Calculated properties

Crystal & Space group & Functional & Atomic volume [Å^3/atom] \\
\hline
Nb3Co2RuSi3 & Amm2 & MACE-MPA-0 (machine-learned potential) & 13.9 \\
Cu2Al4AsPSe4 & C222 & vdW-DF-C09 & 22.0 \\
Y3NbO7 & C222_1 & DFT-r2SCAN & 13.3 \\
CoAl3 & P42/mnm & DFT-r2SCAN & 15.0 \\
Sc4HfN4 & R-3m & DFT-r2SCAN & 12.9 \\
YAl & Pm-3m & MACE-MPA-0 (machine-learned potential) & 23.9 \\
ordered PbGe4Se1.5S0.5Te3 & Cm & DFT-r2SCAN & 27.4 \\
BeZnHg3Te5 & P1 & DFT-r2SCAN & 31.0 \\
CoNi2Zn & P4/mmm & PET-OMat-S (machine-learned potential) & 11.4 \\
NaBaHgBi & F-43m & DFT-PBEsol & 32.1 \\
ordered AuAl0.5Ga0.5GeSe4 & C2 & PET-MAD-S 1.6 (machine-learned potential) & 24.9 \\
V8Co & I4/mmm & r²SCAN+rVV10 & 12.7 \\